tetragonal SrAg2Si2 (I4/mmm, no. 139) | LAK (remark: not checked against measurements) | ballistic-limit conductance per cross-sectional area, current crossing the (001) plane: 0.536 ×10¹⁵ S/m² | ballistic-limit conductance per cross-sectional area, current crossing the (100) plane: 0.452 ×10¹⁵ S/m² | ballistic-limit conductance per cross-sectional area, current crossing the (110) plane: 0.451 ×10¹⁵ S/m² | ballistic-limit conductance per cross-sectional area, current crossing the (101) plane: 0.468 ×10¹⁵ S/m² | ballistic-limit conductance per cross-sectional area, current crossing the (111) plane: 0.457 ×10¹⁵ S/m² | direction-averaged specific Sharvin conductance: 0.485 ×10¹⁵ S/m²
tetragonal LaOs2Si2 (I4/mmm, no. 139), r2SCAN structure | r²SCAN+SOC | ballistic-limit conductance per cross-sectional area, current crossing the (001) plane: 0.601 ×10¹⁵ S/m² | ballistic-limit conductance per cross-sectional area, current crossing the (100) plane: 0.381 ×10¹⁵ S/m² | ballistic-limit conductance per cross-sectional area, current crossing the (110) plane: 0.387 ×10¹⁵ S/m² | ballistic-limit conductance per cross-sectional area, current crossing the (101) plane: 0.423 ×10¹⁵ S/m² | ballistic-limit conductance per cross-sectional area, current crossing the (111) plane: 0.389 ×10¹⁵ S/m²